DFT results

r2SCAN+rVV10 gives PbSn$_{2}$Te$_{3}$ [Cmc2$_{1}$] a rigidity modulus of 14 GPa and a tensile modulus of 36 GPa.

r2SCAN gives MoRuIrB$_{6}$ [Ama2] a rigidity modulus of 217 GPa and a tensile modulus of 529 GPa.

PBEsol predicts that Al$_{20}$Si$_{4}$P$_{15}$ [Pmma] has a rigidity modulus of 34 GPa and a tensile modulus of 90 GPa.

PBEsol predicts that Y$_{2}$PaTc$_{2}$ [C2/c] has a rigidity modulus of 45 GPa and a tensile modulus of 118 GPa.

r2SCAN gives Hf3Zr4TiO16 [I-4m2] a rigidity modulus of 55 GPa and a tensile modulus of 154 GPa.

r2SCAN+rVV10 predicts that 4H-SnS2 [P63mc] has a rigidity modulus of 23 GPa and a tensile modulus of 57 GPa.

r2SCAN gives Fe2CoCuBe4 [P4/mmm] a rigidity modulus of 104 GPa and a tensile modulus of 255 GPa.

r2SCAN gives Fe7Ga [Im-3m] a rigidity modulus of 84 GPa and a tensile modulus of 217 GPa.

r2SCAN gives TiTa$_{3}$Al$_{3}$ [P$\bar{6}$m2] a rigidity modulus of 97 GPa and a tensile modulus of 243 GPa.

r2SCAN predicts that AgZn$_{3}$ [Pm$\bar{3}$m] has a rigidity modulus of 27 GPa and a tensile modulus of 75 GPa.

r2SCAN gives LiTa$_{2}$AsTe$_{2}$ [P6$_{3}$/mmc] a rigidity modulus of 47 GPa and a tensile modulus of 117 GPa.

r2SCAN+rVV10 gives CdBeS$_{2}$ [I$\bar{4}$2d] a rigidity modulus of 35 GPa and a tensile modulus of 91 GPa.

r2SCAN+rVV10 predicts that ZnAuPS4 [I-4] has a rigidity modulus of 25 GPa and a tensile modulus of 65 GPa.

r2SCAN+rVV10 gives NaCaHgBi [F$\bar{4}$3m] a rigidity modulus of 23 GPa and a tensile modulus of 56 GPa.

In experiments on AlN (wurtzite, P63mc), the shear modulus is 154 GPa (single crystal, indentation) and the Young's modulus is 300 GPa (ceramic). r2SCAN gives aluminum nitride [P6$_{3}$mc] a rigidity modulus of 55 GPa and a tensile modulus of 133 GPa.

r2SCAN predicts that PbP [Fm-3m] has a rigidity modulus of 36 GPa and a tensile modulus of 92 GPa.

PBEsol gives Ga2Al2Hf3Sn2O16 [C2/m] a rigidity modulus of 78 GPa and a tensile modulus of 204 GPa.

r2SCAN+rVV10 gives cesium iodate [R3m] a rigidity modulus of 18 GPa and a tensile modulus of 44 GPa.

r2SCAN+U predicts that RbNaMo$_{2}$O$_{4}$ [P2/m] has a rigidity modulus of 50 GPa and a tensile modulus of 131 GPa.

r2SCAN+U predicts that Cd$_{2}$Ni$_{3}$TeO$_{8}$ [P4$_{3}$32] has a rigidity modulus of 41 GPa and a tensile modulus of 114 GPa.

r2SCAN gives NbBeB [P63/mmc] a rigidity modulus of 220 GPa and a tensile modulus of 504 GPa.

Measurements on LiF (Fm-3m) find a shear modulus of 49 GPa and a Young's modulus of 110 GPa. r2SCAN predicts that wurtzite lithium fluoride has a rigidity modulus of 21.8 GPa and a tensile modulus of 58.1 GPa.

r2SCAN gives Cs$_{6}$ZnTl$_{6}$Ge$_{6}$ [R$\bar{3}$m] a rigidity modulus of 4 GPa and a tensile modulus of 11 GPa.

r2SCAN gives La$_{6}$AgIn$_{3}$Te$_{14}$ [P3] a rigidity modulus of 15 GPa and a tensile modulus of 40 GPa.

r2SCAN gives ReNiB [Pnma] a rigidity modulus of 136 GPa and a tensile modulus of 360 GPa.

r2SCAN+rVV10 predicts that Y$_{3}$Au$_{3}$Sb$_{4}$ [I$\bar{4}$3d] has a rigidity modulus of 45 GPa and a tensile modulus of 117 GPa.

r2SCAN gives cesium orthovanadate [Pnma] a rigidity modulus of 10 GPa and a tensile modulus of 27 GPa.

r2SCAN predicts that CaDy3Mn4B16 [Pm] has a rigidity modulus of 194 GPa and a tensile modulus of 433 GPa.

r2SCAN gives ZnBe3Se4 [P-43m] a rigidity modulus of 47 GPa and a tensile modulus of 117 GPa.

LDA gives Rb$_{3}$Au$_{3}$Zn$_{4}$ [P$\bar{3}$m1] a rigidity modulus of 12 GPa and a tensile modulus of 32 GPa.

In the lab, ScAlO3 (perovskite, Pnma) shows a shear modulus of 140 GPa (isotropic aggregate). r2SCAN gives ScAlO3 [P63cm] a rigidity modulus of 112 GPa and a tensile modulus of 283 GPa.

r2SCAN+U+rVV10 gives V$_{3}$(O$_{2}$)F$_{13}$ [Pnma] a rigidity modulus of 10 GPa and a tensile modulus of 25 GPa.